DFT results

[r2SCAN] WPd2Ag (110) (space group P4/mmm), d_slab = 7.9 Å: mean nearest-neighbor separation = 2.674 angstrom, slab thickness d between the centres of the outermost atoms = 6.247 angstrom, smallest interatomic separation = 2.583 angstrom
[PBEsol] WMnNi2 (100) (space group I4/mmm), d_slab = 7.1 Å: mean nearest-neighbor separation = 2.448 angstrom, slab thickness d between the centres of the outermost atoms = 5.739 angstrom, smallest interatomic separation = 2.372 angstrom
[r2SCAN] Sc3CuAl2 (101) (space group P4/mmm), d_slab = 6.1 Å: mean nearest-neighbor separation = 2.698 angstrom, slab thickness d between the centres of the outermost atoms = 5.393 angstrom, smallest interatomic separation = 2.509 angstrom
[r2SCAN] Hf6CN2 (11-20) (space group P-31m), d_slab = 11.1 Å: mean nearest-neighbor separation = 2.207 angstrom, slab thickness d between the centres of the outermost atoms = 9.862 angstrom, smallest interatomic separation = 2.100 angstrom
[r2SCAN] Y2PtTe (11-20) (space group R-3m), d_slab = 4.1 Å: mean nearest-neighbor separation = 2.717 angstrom, slab thickness d between the centres of the outermost atoms = 2.754 angstrom, smallest interatomic separation = 2.600 angstrom
[r2SCAN] In2CuAu3Sn3 (space group P3m1), (11-20) surface, 4.6 Å film: mean nearest-neighbor separation = 2.707 angstrom, slab thickness d between the centres of the outermost atoms = 3.016 angstrom, smallest interatomic separation = 2.570 angstrom
[r2SCAN] V4N3 (space group I4/mmm), (100) surface, 8.1 Å film: mean nearest-neighbor separation = 1.955 angstrom, slab thickness d between the centres of the outermost atoms = 6.480 angstrom, smallest interatomic separation = 1.891 angstrom
[PBEsol] MnFe2Pt (100) (space group I4/mmm), d_slab = 3.6 Å (remark: not the ground state): mean nearest-neighbor separation = 2.456 angstrom, slab thickness d between the centres of the outermost atoms = 2.362 angstrom, smallest interatomic separation = 2.375 angstrom